When the reaction [C6H17N2Si]* + HfCl4 → Cl* + [C6H17N2Si]HfCl3* at a full inhibitor layer of bis(dimethylamino)dimethylsilane (bound by SiMe2(NMe2)2 → SiC6H17N2* + ½ H2; 0.7 per nm²) on bare cobalt(0001) (1.47 nm² supercell) is calculated with rev-vdW-DF2//r2SCAN+rVV10 (remark: not checked against measurements; from a constrained structure, not a true saddle), the transition-state energy (relative to the separated reactants) is -0.49 eV and the activation barrier (from the adsorbed state) is 1.55 eV.

When a C atom (in C4H12N, which has no bond to the surface; bonded to N and 3 C) of reacted tBuNH2 (turned into C4H12N (with H from the slab, with no bond to the surface)) on OH-terminated amorphous SiO2 (4.1 OH nm⁻²) (adsorbed at an areal density of 0.69/nm²) is calculated with r2SCAN ΔSCF on r2SCAN+rVV10 geometries (remark: its lab check passed, but had no case like this; one small patch, and a learned potential made the glass; the surface is metastable, as it has a lower form; other products may be lower), the core-level C 1s binding energy (from the vacuum level of the adsorbate-free surface, calibrated to one measured line) is 292.48 eV.

When the isolated neutral V–Au diatomic system (lowest-energy electronic solution found, head-on encounter, energy as ECM) is calculated with scalar-relativistic r2SCAN (remark: not checked against measurements), the distance of closest approach (at 300 eV) is 0.866 Å, the distance of closest approach (at 1000 eV) is 0.644 Å and the distance of closest approach (at 3000 eV) is 0.4613 Å.

When an O atom (in O2; bonded to O, and to 2 Ir of the surface) of reacted O3 (split into O2 (on Ir) and O (on Ir)) on clean (111) surface of iridium (adsorbed at an areal density of 0.98/nm²) is calculated with RPBE ΔSCF on r2SCAN+rVV10 geometries (remark: other products may be lower), the core-level O 1s binding energy (from the Fermi level, calibrated to one measured line) is 531.37 eV.